Computed values

HSE06 with spin-orbit coupling predicts that ordered Hg0.25Cd0.75S [P-43m] has a band gap with spin-orbit coupling in HSE06 of 1.65 eV, a split-off energy of the valence edge in HSE06 of 0.041 eV, a spin splitting at the valence edge in HSE06 of 4 meV, a spin splitting at the conduction edge in HSE06 of 0.000 meV, a linear coefficient of the conduction edge's spin splitting in HSE06 of 0.00 eV Å and a share of Rashba's pattern in the conduction edge's spins in HSE06 of 0.00 %.
HSE06 with spin-orbit coupling predicts that sulvanite copper niobium sulfide [P-43m] has a band gap with spin-orbit coupling in HSE06 of 2.60 eV, a split-off energy of the valence edge in HSE06 of 0.036 eV, a spin splitting at the valence edge in HSE06 of 0.000 meV, a linear coefficient of the valence edge's spin splitting in HSE06 of 0.00 eV Å, a share of Rashba's pattern in the valence edge's spins in HSE06 of 0.00 % and a spin splitting at the conduction edge in HSE06 of 0.000 meV.
HSE06 with spin-orbit coupling gives Hg12S14Sr3Te [C2] a band gap with spin-orbit coupling in HSE06 of 2.07 eV, a spin splitting at the valence edge in HSE06 of 8 meV, a linear coefficient of the valence edge's spin splitting in HSE06 of 0.12 eV Å, a share of Rashba's pattern in the valence edge's spins in HSE06 of 16 %, a share of the valence edge's spins on one axis in HSE06 of 50 % and an overall share of the valence edge's spins on one axis in HSE06 of 50 %.
HSE06 with spin-orbit coupling predicts that ordered CdSiSb0.5As1.5 [C2] has a band gap with spin-orbit coupling in HSE06 of 1.08 eV, a spin splitting at the valence edge in HSE06 of 15 meV, a linear coefficient of the valence edge's spin splitting in HSE06 of 0.48 eV Å, a share of Rashba's pattern in the valence edge's spins in HSE06 of 9 %, a share of the valence edge's spins on one axis in HSE06 of 68 % and an overall share of the valence edge's spins on one axis in HSE06 of 66 %.